Computed values

Crystal & Space group & System & Functional & Remark & Result \\
\hline
hydroxylated monoclinic HfO2(001), with 7.6 bridging OH per nm² & - & N atom (bonded to N) of intact adsorbed N2O, coverage 0.95 per nm² & PBEsol ΔSCF on r²SCAN+rVV10 geometries & not checked against measurements; less sure, as electrons probably drifted into a level that the hole pulls down & N 1s core-level shift with respect to N bound to another N in gaseous N2O -1.25 eV \\
wurtzite aluminum nitride & P63mc & Li–H complex (Li_Al–H_i), charge -1, atom: N with 1 H at 1.02 Å and 3 Al at 1.89 Å, 1.0 Å from the defect & PBEsol ΔSCF on r²SCAN geometries & such values missed their lab check & change in nitrogen 1s binding energy from its perfect-crystal value 0.52 eV \\
am-SiO2 with a surface F concentration of 4.1 at./nm² & - & N atom (bonded to 2 C and Hf, and to Si of the surface) of intact adsorbed Hf(NEtMe)4, surface coverage 0.69 nm⁻² & HSE06 ΔSCF on r²SCAN+rVV10 geometries & not checked against measurements; one small patch, and a learned potential made the glass; the surface is metastable, as it has a lower form & N 1s BE shift with respect to N attached to 2 C and one Hf in gas-phase tetrakis(ethylmethylamino)hafnium 2.05 eV \\
(-111)-oriented monoclinic ZrO2 after surface hydroxylation (4.5 × 10¹⁴ OH/cm² in bridging sites) & - & N atom (in C4H12HfN2; bonded to 2 C and Hf, and to Zr of the surface) of the adsorbed product of the step O-H* + O-Hf(NMe2)3* → (O)2Hf(NMe2)2* + HNMe2 (earlier: Hf(NMe2)4 binds at O-H and loses NMe2 as HNMe2), surface coverage 0.75 nm⁻² & r²SCAN ΔSCF on r²SCAN+rVV10 geometries & not checked against measurements; the product may have lower forms & N 1s core-level shift with respect to N bound to 2 C and Hf in gas-phase Hf(NMe2)4 -0.37 eV; initial-state contribution to the N 1s core-level shift relative to N bonded to 2 C and Hf in gas-phase Hf(NMe2)4 0.74 eV; screening component of ΔE_B(N 1s) vs. N bound to 2 C and Hf in TDMAH vapor -1.11 eV \\
amorphous InGaZnO4 with 6.9 OH groups/nm² & - & N atom (in C7H12NOZr; bonded to 2 C and Zr, and to Ga of the surface) of the adsorbed product of the step O-Zr(C5H5)(NMe2)2* + H2O → O-Zr(C5H5)(NMe2)(OH)* + HNMe2 (earlier: ZrCp(NMe2)3 binds at O-H and loses NMe2 as HNMe2), surface coverage 0.86 nm⁻² & HSE06 ΔSCF on r²SCAN+rVV10 geometries & not checked against measurements; one small patch, and a learned potential made the glass; the surface is metastable, as it has a lower form; the product may have lower forms & N 1s core-level shift (CLS) vs. gas-phase CpZr(NMe2)3 N bonded to 2 C and Zr, mean of 3 alike atoms 0.66 eV \\